Calculated properties

Task: estimate the rev-vdW-DF2//r2SCAN+rVV10 result for GaMe3 adsorbed on fluorinated rutile TiO2(110), with 5.2 terminal F and 5.2 bridging F per nm² (coverage 0.87 per nm², intact) (remark: not checked against measurements; the gap nearly closes, so it's sensitive to the cell and method; depends on the slab's thickness; the surface is metastable, as it has a lower form; at best metastable, as a reacted form is lower in r2SCAN+rVV10).
Answer: adsorption energy, defined as E(adsorbate/surface) − E(surface) − E(free adsorbate) -0.38 eV

Task: estimate the r2SCAN+rVV10//rev-vdW-DF2 result for SiH$_4$ on Br-precovered Mo(110) (6.2 Br/nm²) (1.12 nm² cell) (remark: the same calculation in rev-vdW-DF2 missed its lab check on clean surfaces; an adsorbed state may be short-lived; it may split as it lands).
Answer: energy of adsorption (negative = exothermic) -1.53 eV and shift in adsorption energy vs. the clean surface (positive if weaker) 1.25 eV